Calculations on Y2Ni4In3 in P-3m1 with AM05 yield an electronic density of states near the Fermi level (within about 0.2 eV) of 0.659 states/eV per atom.
With vdW-DF-cx, we obtain for NbCoSe2 in #115 (under biaxial strain of +2.4% in the (001) plane) an electronic density of states near the Fermi level (within about 0.2 eV) of 0.784 states/eV per atom, an average electron speed at the Fermi level of 1.637 10⁵ m/s, a spin polarization near the Fermi level of -3.29 %, a maximum atom-resolved spin moment of 0.528 μ_B, a strain-induced change in total energy of 11.69 meV atom⁻¹ and a mean in-plane normal stress in the tension-positive convention of 3.550 GPa.
With hybrid DFT (HSE06), we obtain for BaAg2AlSe4 in #121 (constrained to the BaAg2InSe4 lattice) an electronic density of states near the Fermi level (within about 0.2 eV) of 0.345 states/eV per atom.
With WC, we obtain for Pd2Al in #194 an electronic density of states near the Fermi level (within about 0.2 eV) of 0.279 states/eV per atom.